First-principles data

| compound | symmetry | system | functional | result | experiment |
|---|---|---|---|---|---|
| Y3CF5 | P-62m | - | DFT-PBEsol | lattice constant a 6.503 Å; lattice constant c 3.488 Å; density 4.857 g/cm³; mean distance to the nearest neighbour 2.258 Å | - |
| CuGaO2 | No. 36 | +0.8% uniaxial strain along [001] | rev-vdW-DF2 | lattice constant a 3.199 Å; lattice constant b 5.837 Å; lattice constant c 10.08 Å; density 5.834 g/cm³; mean distance to the nearest neighbour 1.890 Å; shortest distance from Ga to its first shell of neighbours 1.838 Å | unstrained CuGaO2 (R-3m): density = 6.034 g/cm³ (X-ray) |